Simulation summary

crystal	case	method	remark	result
(La, Mo)-codoped t-HfO2 (P42/nmc) with dopants on 6.25% and 3.12% of cation sites, respectively	zero external stress, random alloy modelled by one Hf29La2MoO64 SQS	r²SCAN+rVV10	not checked against measurements; the tetragonal cell is distorted, and is tetragonal only on average	minimum pseudocubic lattice parameter 5.102 angstrom; intermediate pseudo-cubic cell parameter 5.110 angstrom; longest pseudocubic lattice constant 5.186 angstrom
gas-phase dissociative electron attachment e⁻ + AlH2(OtBu) → AlH2 + OtBu⁻	-	r²SCAN-D4//ωB97X-D3(BJ)	not checked against measurements	E_th (thermochemical, 0 K) 3.03 eV
Ru(0001), with a quarter layer of O in hcp hollows (2×2)	surface Ru atom (bonded to O and 9 Ru, and to O of the adsorbate; 1.1 Å below the adsorbate-free surface's top heavy atom; one of 2 alike) beside intact adsorbed hexafluoroacetylacetone (enol), coverage 0.99 per nm²	RPBE ΔSCF on r²SCAN+rVV10 geometries	its lab check passed, but had no case like this	E_B(Ru 3d5/2) (E_F = 0, calibrated to one experimental line) 280.20 eV; Ru 3d5/2 relative binding energy (substrate line set to zero) 0.20 eV
W(110) (clean surface)	tetrakis(ethylmethylamido)hafnium adsorbed on a full inhibitor layer of butanethiol (bound by BuSH → C4H9* + S* + ½ H2; 2.7 per nm²), less one molecule per cell,, 10 Pa gas pressure, 1.48 nm² cell	transition-state theory on r²SCAN+rVV10	not checked against measurements; with estimated vibrations	log10 θ_mol,eq (fractional, non-reactive) at 250 °C -5.3